Bi₂InSbTe₆, 2D form
functional: r2SCAN meta-GGA
remark: doubtful
ionisation energy: 5.43 eV

gallium(II) selenide, 2D form, uniaxially strained in-plane by -3%, normal to a shortest lattice vector
functional: r2SCAN+D3(BJ)-ATM
ionisation energy: 6.10 eV

MgCdCl4, sheet
functional: PBE+D3
ionisation energy: 7.88 eV

boron antimonide, 2D form
functional: RPBE
ionisation energy: 4.44 eV

bismuth(III) telluride, 2D form
functional: vdW-DF
ionisation energy: 5.53 eV

As₂SeS₂, 2D form
functional: DFT (PBE)
ionisation energy: 5.71 eV

GST124, 2D form
functional: PW91
remark: doubtful
ionisation energy: 4.64 eV

Bi₂PCl₂I, 2D form
functional: revPBE+D3(BJ)
ionisation energy: 4.99 eV

Al₂InGaTeSe₃, 2D form, -1% in-plane biaxial strain
functional: DFT-LDA
remark: doubtful
ionisation energy: 5.83 eV

GeBiSbTe₄, 2D form, +0.5% in-plane biaxial strain
functional: HSE06@PBE
remark: doubtful
ionisation energy: 5.34 eV

aluminum monoselenide, 2D form
functional: PBE0@PBE
ionisation energy: 6.63 eV

SnZrTiS6, sheet
functional: r2SCAN meta-GGA
ionisation energy: 6.76 eV